DFT results

1. Rh (rhodium metal) (space group Fm-3m), brittle cleavage along a (111) sheet of P solutes occupying Rh lattice sites, 4.0 P atoms/nm² (1 per 4 primitive surface cells), charge-neutral supercell, cleaved between atomic layers 2.19 Å apart: DFT-r2SCAN (remark: this method missed its lab check) change in relaxed work of separation per P atom (bulk-to-surface segregation energy, negative if embrittling) -1.35 eV, relative change in relaxed cleavage energy compared with the pristine crystal -19.0 %
2. Ir (space group Fm-3m), cleavage through a sheet of P on Ir sites in the (111) plane, 3.91 P per nm² or 1 per 4 primitive cells of the plane, neutral cell, cut between atomic planes 2.22 Å apart: r²SCAN+rVV10 on r²SCAN geometries (remark: the same calculation in r2SCAN missed its lab check) change in relaxed work of separation per P atom (bulk-to-surface segregation energy, negative if embrittling) -1.50 eV, relative change in relaxed cleavage energy compared with the pristine crystal -15.9 %